DFT results

With PBEsol, we obtain for tetragonal BaCaTiO4 in I4mm, tetragonal (-0.8% biaxial strain in the (100) plane) a strain-induced change in total energy of 1.462 meV/atom and a half-trace of the in-plane stress tensor (compression negative) of -1.914 GPa.

Calculations on InGa5N6 in R3 with PBEsol yield a directional harmonic mean hole mass ⟨1/mh*⟩⁻¹ of 0.368 m0.